Simulation summary

Li2CaMgCl6 (R3), Sb substituting for Mg, 1 in 4; AM05; net spin magnetisation per cell: 0.997 μB; max. atomic spin moment ms: 0.371 μB
rhombohedral germanium(II) telluride, Co replacing Ge, 1 in 16; r2SCAN+rVV10; net spin magnetisation per cell: 3 μB; max. atomic spin moment ms: 2.345 μB
Cu2ZnGeTe4 (I-42m, tetragonal), Co replacing Zn, 1 in 4; WC (remark: doubtful: the moment doesn't fit the electron count, so bands are partly filled on this k-mesh); net spin magnetisation per cell: 2.46 μB; max. atomic spin moment ms: 1.887 μB
Sc2CrIr5B2 (P4/mbm, tetragonal), O replacing B, 1 in 8; HSE; net spin magnetisation per cell: 11.03 μB; max. atomic spin moment ms: 2.979 μB
Pb3O4 (trilead tetraoxide) (Pbam, orthorhombic), As replacing Pb (site 1 of 2), 1 in 12; r²SCAN (remark: doubtful); net spin magnetisation per cell: 0.333 μB; max. atomic spin moment ms: 0.061 μB
Cd3ZnSe2Te2 (Amm2, orthorhombic), neutral Te antisite on the Zn site, 32-atom cell; GGA-PBEsol; net spin magnetisation per cell: 1.994 μB; max. atomic spin moment ms: 0.597 μB
CsKAs2P (Fmmm, orthorhombic), S replacing As, 1 in 12; r²SCAN; net spin magnetisation per cell: 1 μB; max. atomic spin moment ms: 0.116 μB
Pb3Zr2TiO9 (P3m1, trigonal), neutral Ti antisite on the Pb site (site 2 of 3), 30-atom cell; r2SCAN+rVV10; net spin magnetisation per cell: 2 μB; max. atomic spin moment ms: 1.045 μB
layered lithium trititanate, Ta replacing Ti (site 3 of 3), 1 in 12; GGA-PBEsol (remark: doubtful); net spin magnetisation per cell: 0.333 μB; max. atomic spin moment ms: 0.048 μB
PdCuP2O7 (C2, monoclinic), neutral missing O atom (site 4 of 4), 33-atom cell; GGA-PBEsol (remark: not the ground state; doubtful); net spin magnetisation per cell: 2.988 μB
BaRhBiO6 (P312, trigonal), neutral Ba interstitial, 27-atom cell; r²SCAN; net spin magnetisation per cell: 4 μB; max. atomic spin moment ms: 0.710 μB
delafossite copper(I) gallium oxide, Cr replacing Cu, 14.3% Cr; GGA-PBEsol; net spin magnetisation per cell: 4.969 μB; max. atomic spin moment ms: 3.248 μB
h-yttrium indate, Te replacing In, 1 in 6; r²SCAN (remark: doubtful); net spin magnetisation per cell: 0.500 μB; max. atomic spin moment ms: 0.091 μB
orthorhombic ZnGeN2 (Pna21), Si substituting for N (site 1 of 2), 1 in 16; r²SCAN; net spin magnetisation per cell: 1 μB; max. atomic spin moment ms: 0.246 μB
Nb2MoSe4Te2 (P3m1, trigonal), Ta replacing Nb (site 2 of 2), 25% Ta; DFT-LDA (remark: doubtful: a missing or small moment may come from starting with too little spin, or none); net spin magnetisation per cell: 0.002 μB; max. atomic spin moment ms: 0.004 μB
NaIn2GaF6 (Fm-3m, cubic), Pb replacing Ga, 1 in 4; r²SCAN; net spin magnetisation per cell: 1 μB; max. atomic spin moment ms: 0.089 μB
TlSn2Br5 (Fmmm, orthorhombic), Cd replacing Tl, 1 in 4; TASK; net spin magnetisation per cell: 1 μB; max. atomic spin moment ms: 0.395 μB
CaY2ZrO6 (R3, rhombohedral), Ba replacing Y (site 2 of 2), 1 in 8; r2SCAN+D3(BJ); net spin magnetisation per cell: 1 μB; max. atomic spin moment ms: 0.128 μB
CuBC4N4 (P-43m), Sn substituting for B, 1 in 4; AM05; net spin magnetisation per cell: 1 μB; max. atomic spin moment ms: 0.118 μB
Zn4S3Se (Pmc2_1, orthorhombic), Ga replacing Zn (site 2 of 4), 1 in 16; DFT-LDA (remark: doubtful); net spin magnetisation per cell: 0.480 μB; max. atomic spin moment ms: 0.136 μB
H4MnAs3NS6 (R3), C substituting for N, 1 in 4; r²SCAN; net spin magnetisation per cell: 19 μB; max. atomic spin moment ms: 4.434 μB
K2S2O5 (P2_1/m, monoclinic), neutral missing K atom (site 2 of 2), 36-atom cell; r²SCAN; net spin magnetisation per cell: 1 μB; max. atomic spin moment ms: 0.062 μB
MgVPd14 (P4/mmm, tetragonal), Cu replacing Pd (site 1 of 5), 1 in 28; GGA-PBEsol (remark: doubtful); net spin magnetisation per cell: 1.427 μB
monoclinic sodium hexafluorovanadate(III), Hf replacing vanadium, 1 in 4; r2SCAN+D3(BJ); net spin magnetisation per cell: 7 μB; max. atomic spin moment ms: 1.925 μB
MgBe2Zn2S5 (R3m, rhombohedral), Ga replacing Zn (site 2 of 2), 1 in 6; r²SCAN; net spin magnetisation per cell: 1 μB; max. atomic spin moment ms: 0.255 μB
zircon-type bismuth vanadium tetraoxide, Co replacing Bi, 25% Co; LAK; net spin magnetisation per cell: 4 μB; max. atomic spin moment ms: 3.027 μB
Sr2TaRuO6 (Fm-3m), Bi substituting for Ta, 1 in 4; HSE; net spin magnetisation per cell: 5.998 μB; max. atomic spin moment ms: 1.518 μB
Li2CaPbCl6 (R3, rhombohedral), Cd replacing Li (site 2 of 2), 1 in 8; GGA-PBEsol; net spin magnetisation per cell: 1 μB; max. atomic spin moment ms: 0.252 μB
Mg2GaSbN4 (Pmn2_1, orthorhombic), Na replacing Mg, 1 in 8; r²SCAN; net spin magnetisation per cell: 1 μB; max. atomic spin moment ms: 0.313 μB
CuAlBr4 (cuprous aluminum tetrabromide) (P-42c, tetragonal), Zn replacing Al, 1 in 4; DFT-LDA (remark: doubtful); net spin magnetisation per cell: 0.997 μB
CoB2O4 (C2/c), Sb substituting for Co, 25% Sb; GGA-PBEsol (remark: not the ground state); net spin magnetisation per cell: 8 μB; max. atomic spin moment ms: 2.496 μB
Ca2MnO3 (P-3m1, trigonal), In replacing Mn, 1 in 4; optPBE-vdW (remark: doubtful: the moment doesn't fit the electron count, so bands are partly filled on this k-mesh); net spin magnetisation per cell: 14.88 μB; max. atomic spin moment ms: 4.417 μB